Simulation summary

| Crystal | Space group | Case | Method | Result |
|---|---|---|---|---|
| HfO2 | Pca21 | Ta on Hf's site next to Y on Hf's site | hybrid DFT (HSE06) | (1+/0) defect level above the top of the valence band 0.44 eV; donor ionization energy (1+/0) 5.65 eV; acceptor ionization energy (0/1-) 4.81 eV; (0/1-) defect level below the bottom of the conduction band 1.28 eV |
| AsRhTi | Pnma | neutral Ti vacancy defect (VTi), titanium-rich environment | DFT (r2SCAN) | formation energy 2.70 eV |